Calculated properties

CsKO2 [C2/c, No. 15], point defect Ba_K, 1 in 8 / SCAN+rVV10 (remark: doubtful: it includes the strain energy of another functional's geometry) / substitution energy E_sub -0.32 eV
Ge4Pt3RuSr2 [P-4m2, No. 115], point defect Ni_Pt (4-fold site), 1 in 9 / r2SCAN / substitution energy E_sub 1.16 eV
Ti2WCuAl8 [Amm2], Fe substituting for Al (next to 8 Al, 1 Cu, 2 Ti and 1 W), 1 in 24 / SevenNet-l3i5 (machine-learned potential) / substitution energy E_sub 0.00 eV
GeS2 [I-42d, No. 122], point defect Na_Ge, 1 in 10 / PBEsol / substitution energy E_sub 1.44 eV
GaHfPdRu [I-4m2, No. 119], point defect Ti_Hf, 1 in 8 / PBEsol / substitution energy E_sub 0.08 eV
GaMg3Y4 [P4/mmm, No. 123], point defect In_Mg (next to 6 Mg and 8 Y), 1 in 12 / r2SCAN / substitution energy E_sub -1.28 eV
CdO3Sr2 [Imm2, No. 44], point defect Ga_Cd, 1 in 5 / optB88-vdW (remark: doubtful: it includes the strain energy of another functional's geometry) / substitution energy E_sub -0.04 eV
Ca6NSSn2 [Fm-3m, No. 225], point defect In_Sn, 1 in 8 / LDA (remark: doubtful) / substitution energy E_sub 1.08 eV